{"compound": "Cu2GaAlO4", "space_group": "C2/c", "method": "HSE06", "mean atomic volume [A^3/atom]": 10}
{"compound": "Ni8H7", "space_group": "Fm-3m", "method": "r²SCAN", "mean atomic volume [A^3/atom]": 7}
{"compound": "RhTi3Se6", "space_group": "R-3", "method": "r²SCAN", "mean atomic volume [A^3/atom]": 20}
{"compound": "Ta5CN4", "space_group": "Amm2", "method": "r²SCAN", "mean atomic volume [A^3/atom]": 11}
{"compound": "LiY4AlSi2", "space_group": "Pmm2", "method": "r²SCAN", "mean atomic volume [A^3/atom]": 24}
{"compound": "Ta8Nb8InSe6S", "space_group": "P4mm", "method": "r2SCAN+rVV10", "mean atomic volume [A^3/atom]": 18}
{"compound": "Na7EuBe8SiO4(AsO4)7", "space_group": "I-4", "method": "r²SCAN", "mean atomic volume [A^3/atom]": 12}
{"compound": "K4RuSb3F24", "space_group": "Pmmm", "method": "PBE0", "mean atomic volume [A^3/atom]": 17}
{"compound": "LiVO2(OH)2", "space_group": "P21", "method": "r2SCAN+rVV10", "mean atomic volume [A^3/atom]": 10}
{"compound": "Lu2BeS4", "space_group": "Pnma", "method": "r²SCAN", "mean atomic volume [A^3/atom]": 21}
{"compound": "Ca2Lu2Si2O9", "space_group": "P21/c", "method": "r²SCAN", "mean atomic volume [A^3/atom]": 13}
{"compound": "SrZr2N3", "space_group": "P-3m1", "method": "PBEsol", "mean atomic volume [A^3/atom]": 13}
{"compound": "Y11Ni60C6", "space_group": "Im-3m", "method": "r²SCAN", "mean atomic volume [A^3/atom]": 12}
{"compound": "Hf6Pd2CuAl3", "space_group": "R-3m", "method": "r²SCAN", "mean atomic volume [A^3/atom]": 18}
{"compound": "BiSc3Ti5O16", "space_group": "C2/m", "method": "r²SCAN", "mean atomic volume [A^3/atom]": 13}
{"compound": "LiZrTiTaC2S2", "space_group": "R3m", "method": "r²SCAN", "mean atomic volume [A^3/atom]": 14}